{"formula": "(101) Sr4IrAu surface", "sg": "P4/mmm", "case": "4.2 Å thick film", "xc": "r2SCAN meta-GGA", "average nearest-neighbor distance ⟨dNN⟩ [Å]": 3.062, "film thickness t from the outermost nuclear positions [Å]": 2.862, "separation of the closest pair of atoms [Å]": 2.893}